First-principles data

Q: What does PBE0-D3(BJ)//ωB97X-D3(BJ) give for the gas-phase dissociative ionization e⁻ + V(NMe2) → V⁺ + NMe2 + 2 e⁻ (remark: not checked against measurements)?
A: The thermochemical threshold energy at 0 K is 9.67 eV.

Task: estimate the ωB97M-V//ωB97X-D3(BJ) result for the gas-phase dissociative ionization e⁻ + BMe3(NMe3) → BMe2(NMe3)⁺ + CH3 + 2 e⁻ (remark: not checked against measurements).
Answer: thermochemical threshold energy at 0 K 8.21 eV

Q: What does CCSD(T)//ωB97X-D3(BJ) give for electron-impact dissociative attachment of POCl gas forming PO and Cl⁻ (remark: not checked against measurements)?
A: The thermochemical threshold energy at 0 K is 0.17 eV.

Task: estimate the CCSD(T)//ωB97X-D3(BJ) result for the gas-phase dissociative ionization e⁻ + ZnCl(NMe2) → ZnCl + NMe2⁺ + 2 e⁻ (remark: not checked against measurements; a ground state's spin is unsure; the ion is taken intact, though it has a lower isomer).
Answer: thermochemical threshold energy at 0 K 12.03 eV

Task: estimate the B2GP-PLYP-D3(BJ)//ωB97X-D3(BJ) result for the gas-phase dissociative ionization e⁻ + C2HF3 → CHF=CF + F⁺ + 2 e⁻ (parent molecule: trifluoroethylene) (remark: this method's mean absolute error is over its lab check's limit).
Answer: thermochemical threshold energy at 0 K 22.79 eV

Task: estimate the CCSD(T)//ωB97X-D3(BJ) result for the gas-phase ion-pair formation e⁻ + RuOCl4 → RuCl4⁺ + O⁻ + e⁻ (remark: not checked against measurements; some of this molecule's thresholds have a large triples correction).
Answer: thermochemical threshold energy at 0 K 11.71 eV

Task: estimate the ωB97M-V//ωB97X-D3(BJ) result for the ionizing electron–molecule collision e + Sr(OH) → OH + Sr⁺ + 2e in the gas phase (remark: not checked against measurements).
Answer: thermochemical threshold energy at 0 K 9.69 eV

Q: What does PBE0-D3(BJ)//ωB97X-D3(BJ) give for the dipolar dissociation (DD) channel e + Si(O)H2 → H⁻ + [Si(O)H]⁺ + e (gas phase, rearranged cation) (remark: not checked against measurements)?
A: The thermochemical threshold energy at 0 K is 9.13 eV.

Q: What does ωB97M-V//ωB97X-D3(BJ) give for the gas-phase dissociative ionization e⁻ + tBuCl → CH3CCl(CH2)CH3⁺ (rearranged) + H + 2 e⁻ (parent molecule: tert-butyl chloride)?
A: The thermochemical threshold energy at 0 K is 11.22 eV.

Task: estimate the B2GP-PLYP-D3(BJ)//ωB97X-D3(BJ) result for the gas-phase dissociative electron attachment e⁻ + Rh(OAc)3 → Rh(OAc)2 + OAc⁻ (remark: not checked against measurements).
Answer: thermochemical threshold energy at 0 K -0.13 eV

Task: estimate the r²SCAN-D4//ωB97X-D3(BJ) result for dissociative ionization of gas-phase AsF2Cl by electron impact to give AsFCl⁺ + F + 2e⁻ (remark: not checked against measurements).
Answer: thermochemical threshold energy at 0 K 13.60 eV

Q: What does CCSD(T)//ωB97X-D3(BJ) give for the gas-phase dissociative ionization e⁻ + MoO2S → MoOS⁺ + O + 2 e⁻ (remark: not checked against measurements; some of this molecule's thresholds have a large triples correction; spin-contaminated)?
A: The thermochemical threshold energy at 0 K is 14.13 eV.

Q: What does ωB97M-V//ωB97X-D3(BJ) give for the gas-phase dissociative ionization e⁻ + GeH3Me → GeH2Me⁺ + H + 2 e⁻ (remark: not checked against measurements)?
A: The thermochemical threshold energy at 0 K is 10.81 eV.

Task: estimate the CCSD(T)//ωB97X-D3(BJ) result for the gas-phase ion-pair formation e⁻ + Hf(NMe2)(OMe) → Hf(OMe)⁺ + NMe2⁻ + e⁻ (remark: not checked against measurements; spin-contaminated).
Answer: thermochemical threshold energy at 0 K 9.60 eV

Task: estimate the ωB97M-V//ωB97X-D3(BJ) result for the gas-phase dissociative electron attachment e⁻ + Ru(EtCp)Me → RuMe + EtCp⁻ (remark: not checked against measurements).
Answer: thermochemical threshold energy at 0 K 2.23 eV

Q: What does PBE0-D3(BJ)//ωB97X-D3(BJ) give for the gas-phase dissociative ionization e⁻ + Si(OMe)3(OPh) → Si(OMe)2(OPh) + OCH3⁺ (rearranged) + 2 e⁻ (remark: not checked against measurements)?
A: The thermochemical threshold energy at 0 K is 12.39 eV.

Q: What does PBE0-D3(BJ)//ωB97X-D3(BJ) give for the dissociative ionization channel e⁻ + SnH2(OH2)(g) → SnH2⁺(g, loosely bound fragments) + H2O(g) + 2 e⁻ (remark: not checked against measurements)?
A: The thermochemical threshold energy at 0 K is 8.24 eV.

Task: estimate the B2GP-PLYP-D3(BJ)//ωB97X-D3(BJ) result for the gas-phase dissociative electron attachment e⁻ + AuMe2 → AuMe + CH3⁻ (remark: not checked against measurements).
Answer: thermochemical threshold energy at 0 K 1.09 eV

Q: What does PBE0-D3(BJ)//ωB97X-D3(BJ) give for the gas-phase dissociative ionization e⁻ + Et2S2 → CH3CHSSCH2CH3 + H⁺ + 2 e⁻ (parent molecule: diethyl disulfide) (remark: not checked against measurements)?
A: The thermochemical threshold energy at 0 K is 17.44 eV.

Task: estimate the B2GP-PLYP-D3(BJ)//ωB97X-D3(BJ) result for electron-induced dipolar dissociation (DD) of an isolated RuS molecule into Ru⁺ and S⁻ (remark: not checked against measurements; includes a large, rough spin-orbit shift; an atom's spin-orbit lowering may be too small).
Answer: thermochemical threshold energy at 0 K 9.23 eV

Q: What does ωB97M-V//ωB97X-D3(BJ) give for the gas-phase ion-pair formation e⁻ + CuF(vtms) → CuF⁻ + SiMe3(vinyl)⁺ + e⁻ (vtms: vinyltrimethylsilane) (remark: not checked against measurements)?
A: The thermochemical threshold energy at 0 K is 9.79 eV.

Q: What does ωB97M-V//ωB97X-D3(BJ) give for the gas-phase ion-pair formation e⁻ + ZnMe(OH) → ZnMe⁺ + OH⁻ + e⁻ (remark: not checked against measurements)?
A: The thermochemical threshold energy at 0 K is 9.91 eV.

Q: What does B2GP-PLYP-D3(BJ)//ωB97X-D3(BJ) give for the gas-phase reaction e + SnF2Br2 → SnFBr2 + F⁺ + 2e (remark: not checked against measurements)?
A: The thermochemical threshold energy at 0 K is 21.86 eV.

Q: What does CCSD(T)//ωB97X-D3(BJ) give for the gas-phase dissociative ionization e⁻ + SiH(OMe)3 → Si(OMe)3 + H⁺ + 2 e⁻ (remark: not checked against measurements)?
A: The thermochemical threshold energy at 0 K is 17.75 eV.

Task: estimate the CCSD(T)//ωB97X-D3(BJ) result for the polar dissociation of an isolated CoClBr2 molecule to CoBr2⁺ and Cl⁻ by electron impact (remark: not checked against measurements; some of this molecule's thresholds have a large triples correction; a ground state's spin is unsure).
Answer: thermochemical threshold energy at 0 K 8.55 eV

Task: estimate the ωB97M-V//ωB97X-D3(BJ) result for the gas-phase dissociative ionization e⁻ + C2H3F → CHF + CH2⁺ + 2 e⁻ (parent molecule: fluoroethylene).
Answer: thermochemical threshold energy at 0 K 17.20 eV

Q: What does ωB97M-V//ωB97X-D3(BJ) give for the gas-phase dissociative ionization e⁻ + SnMe2Br → SnMe2 + Br⁺ + 2 e⁻ (remark: not checked against measurements)?
A: The thermochemical threshold energy at 0 K is 14.10 eV.

Task: estimate the CCSD(T)//ωB97X-D3(BJ) result for dissociative electron attachment to gas-phase PH(OH) producing PH⁻ and OH (remark: not checked against measurements).
Answer: thermochemical threshold energy at 0 K 2.77 eV

Q: What does r²SCAN-D4//ωB97X-D3(BJ) give for the Te⁻ + H channel of DEA to gaseous TeH (remark: not checked against measurements)?
A: The thermochemical threshold energy at 0 K is 0.82 eV.

Q: What does ωB97M-V//ωB97X-D3(BJ) give for the gas-phase ion-pair formation e⁻ + IrBr(CO)2 → IrBr(CO)⁻ + CO⁺ + e⁻ (remark: not checked against measurements)?
A: The thermochemical threshold energy at 0 K is 13.26 eV.

Task: estimate the B2GP-PLYP-D3(BJ)//ωB97X-D3(BJ) result for the gas-phase dissociative ionization e⁻ + Nb(vinyl)Cl4 → NbCl4⁺ + C2H3 + 2 e⁻ (remark: not checked against measurements).
Answer: thermochemical threshold energy at 0 K 9.79 eV

Task: estimate the PBE0-D3(BJ)//ωB97X-D3(BJ) result for the gas-phase reaction e + InCl2(OSiH3) → InCl(OSiH3) + Cl⁺ + 2e (remark: not checked against measurements).
Answer: thermochemical threshold energy at 0 K 16.58 eV